NCCN on Ir(211) by rev-vdW-DF2 → shortest N–Ir bond length between adsorbate and surface 2.03 Å, shortest C–Ir bond length between adsorbate and surface 2.12 Å, maximum N-C bond length within the adsorbate 1.44 Å, intra-adsorbate C–C bond length 1.42 Å